## AlNbO₄ (No. 60), (010) surface plane, film 11.3 angstroms in thickness
PBEsol results
ionization energy: 6.83 eV